{"formula": "monoclinic HfO2", "sg": "P21/c", "case": "+4.5% shear strain between [100] and [010]", "expt.": "unstrained HfO2 (monoclinic, P21/c): static permittivity 18 (298 K, approximate)", "xc": "DFT (r2SCAN)", "static dielectric constant": 18.2}
{"formula": "barium aluminum tantalate", "sg": "Fm3̄m, no. 225", "xc": "DFT (LDA)", "static dielectric constant": 21.8}
{"formula": "Si₃CO₈", "sg": "C2, no. 5", "xc": "DFT (PBEsol)", "static dielectric constant": 4.1}
{"formula": "InGaSTe2", "sg": "Cc", "xc": "DFT (r2SCAN)", "static dielectric constant": 11.4}
{"formula": "MgK₂ZnH₄F₂", "sg": "I4/mmm, no. 139", "xc": "r²SCAN+D4", "static dielectric constant": 10.3}
{"formula": "ScAlPAs", "sg": "R3m, no. 160", "case": "under biaxial strain of -0.5% in the (112̄0) plane", "xc": "DFT (r2SCAN)", "static dielectric constant": 11.3}
{"formula": "rubidium yttrium indium sulfide (RbY₂InS₄)", "sg": "P6̄m2, no. 187", "case": "under biaxial strain of -2% in the (112̄0) plane", "xc": "DFT (r2SCAN)", "static dielectric constant": 16.3}
{"formula": "LT-zirconium(IV) molybdate", "case": "uniaxially strained by +2% along [001]", "xc": "DFT (r2SCAN)", "static dielectric constant": 12.0}
{"formula": "strontium actinium gallium oxide (SrAcGaO₄)", "sg": "I4mm, no. 107", "case": "in the unit cell of SrAcAlO₄", "xc": "DFT (PBEsol)", "static dielectric constant": 19.8}
{"formula": "Ca2MgS3", "sg": "P-3m1", "xc": "DFT (PBEsol)", "static dielectric constant": 12.8}
{"formula": "magnesium cadmium zinc sulfide (MgCd₃Zn₃S₇)", "sg": "R3m, no. 160", "xc": "DFT (PBEsol)", "static dielectric constant": 9.2}
{"formula": "silver scandium chloride (Ag₃ScCl₆)", "sg": "R3̄, no. 148", "xc": "DFT (PBEsol)", "static dielectric constant": 11.8}
{"formula": "CdZn3SeTe3", "sg": "Amm2", "case": "+1% biaxial strain in the (010) plane, other dimensions held", "xc": "DFT (PBEsol)", "remark": "doubtful", "static dielectric constant": 11.9}
{"formula": "ZnAlGaSe₃Te", "sg": "P1, no. 1", "xc": "DFT (r2SCAN)", "static dielectric constant": 9.5}
{"formula": "LiLuSiCO6", "sg": "R3", "xc": "DFT (PBEsol)", "static dielectric constant": 11.0}
{"formula": "wurtzite BAs", "sg": "P63mc", "xc": "DFT (r2SCAN)", "static dielectric constant": 9.2}
{"formula": "rubidium cadmium iridium chloride (RbCdIrCl₆)", "sg": "P312, no. 149", "xc": "DFT (PBEsol)", "static dielectric constant": 5.8}
{"formula": "wurtz-stannite CZSiS", "case": "under biaxial strain of +0.75% in the (001) plane", "xc": "DFT (r2SCAN)", "static dielectric constant": 8.9}
{"formula": "HgMoO4", "sg": "C2/c", "case": "+2.4% uniaxial strain along [100], other dimensions held", "xc": "DFT (r2SCAN)", "static dielectric constant": 12.4}
{"formula": "Ca₄HfGe₃O₁₂", "sg": "P1̄, no. 2", "xc": "DFT (r2SCAN)", "static dielectric constant": 21.5}
{"formula": "barium lead tungsten oxide (BaPbWO₆)", "sg": "P312, no. 149", "case": "pressure: 2 GPa", "xc": "DFT (PBEsol)", "static dielectric constant": 24.7}
{"formula": "PbSiO3", "sg": "Pm-3m", "xc": "DFT (r2SCAN)", "remark": "doubtful: two programs disagree under PBEsol", "static dielectric constant": 99.4}
{"formula": "Na₂AsPS₄", "sg": "P1, no. 1", "case": "uniaxially strained by -1% along [001]", "xc": "DFT (r2SCAN)", "static dielectric constant": 7.4}
{"formula": "TiSiC2", "sg": "P3m1", "xc": "DFT (PBEsol)", "remark": "doubtful", "static dielectric constant": 23.4}